Simulation summary

PET-OMat-S (machine-learned potential) gives HfSiC2 (space group P63mc, hexagonal) a volume of 13.4 Å³/atom.

PBE predicts that La2FeAlO6 (space group P4/mmm, tetragonal) has a volume of 11.1 Å³/atom.

PBE predicts that ordered Na0.5Li0.5Ge (space group C2/c, monoclinic) has a volume of 26.9 Å³/atom.

PBEsol gives ordered Ta0.5Nb0.5B (space group P21/m, monoclinic) (P21/m chemical order, 40% hetero-pairs) a volume of 11.1 Å³/atom.

MACE-MPA-0 (machine-learned potential) gives LuY2N3 (space group Immm, orthorhombic) a volume of 14.4 Å³/atom.

LDA predicts that ScInO3 (space group I4/mcm, tetragonal) has a volume of 12.3 Å³/atom.

MACE-MPA-0+D3(BJ) (machine-learned potential) predicts that ordered PbZr0.5Ti0.5O3 (space group Pmm2, orthorhombic) has a volume of 14.0 Å³/atom.

PBEsol predicts that ordered In0.75Ga0.25Sb0.5P0.5 (space group Cmm2, orthorhombic) has a volume of 28.3 Å³/atom.